Calculated properties

With PBEsol on HSE06 geometries, we obtain for a Mg vacancy (VMg) in cubic MgO (Fm3̄m, #225) (charge +2, spin 2, about D4h symmetry, nucleus: Mg with 6 O at 2.06 to 2.13 Å, 2.13 Å from the atom with the most spin, mean of 4 alike) (remark: HSE06, which gave the structure, may spread the hole too far; not a gapped ground state in this method; the isotropic part lacks core polarization) an isotropic ²⁵Mg hyperfine coupling a of 0.96 MHz and an axial ²⁵Mg hyperfine coupling b (A∥ = a + 2b) of 0.06 MHz.